DFT results

Randomly placed Si vacancies in VSi2 [P6222] (12.2 per 100 lattice sites, or 18% of the Si sites) was studied in PBEsol (remark: the lattice partly rebuilt itself on relaxing; a cell changed shape, which a film might not allow), where its closest V···V contact equals 2.36 Å, its smallest separation between any vanadium atom and its nearest silicon neighbour equals 2.28 Å and its closest Si···Si contact equals 2.29 Å.